Computed values

## adsorbate-free TiN(100) versus a-Si3N4 with coverages of 4.3 NH2 nm⁻² and 4.3 NH nm⁻², initial uptake of (1-ethyl-1,4-cyclohexadiene)(ethylbenzene)ruthenium after the inhibitor ethanol (100 Pa; a layer with a one-molecule gap in each cell wherever it stays), gas-phase precursor at a pressure of 10 Pa
transition-state theory on r²SCAN+rVV10 (no better than guessing on published processes) results
remark: this method missed its lab check on sticking probabilities; first steps on ideal surfaces, not a film's selectivity; one patch of a glass that a learned potential made; the slab has a lower form; this approach missed its lab check on selectivity; uptake on Si3N4 is rough; uptake on TiN(100) may be too low
log₁₀(r(TiN(100))/r(Si3N4)), T = 250 °C: -23.4
log₁₀(r(TiN(100))/r(Si3N4)), T = 350 °C: -20.1